Calculated properties

Crystal; Space group; Case; Functional; Remark; Result; experiment
Ba2TiGeO6; Fm-3m, cubic; -; PET-OMat-S (machine-learned potential); without LO-TO splitting; ω_max(Γ) 668 1/cm; -
Hf2TiS6; P-3m1, trigonal; +2% equibiaxial strain in (0001); rev-vdW-DF2; -; calculated electronic band gap 0.5 eV; -
InB3Sb4; Cm, monoclinic; -; DFT (LDA); doubtful: it includes the strain energy of another functional's geometry; formation energy 0.5 eV/atom; -
NbNiGe; I4/mmm, tetragonal; -; DFT (r2SCAN); -; intrinsic resistivity at 300 K 40 μΩ·cm; -
Au3NbTe4; P-43m; -3% biaxial strain in the (110) plane; DFT (PBEsol); -; "E_strain 10.38 meV per atom; half-trace of the in-plane stress tensor (compression negative) -1.930 GPa"; -
TaIrPtAl; R3m, rhombohedral; -; AM05; -; density of states within about 0.4 eV of the Fermi energy 0.843 states/eV per atom; -
Cu3Si; Pmmm; -; RPA@r²SCAN; doubtful: it includes the strain energy of another functional's geometry; formation energy 0.0 eV/atom; Cu3Si (phase not stated): formation enthalpy = -13.6 kJ/mol
Mg2SO; Cmmm, orthorhombic; applied [010]–[100] shear of +3.6%; r²SCAN+D3(BJ)-ATM; -; "E_strain 0.984 meV per atom; shearing stress 0.516 GPa"; -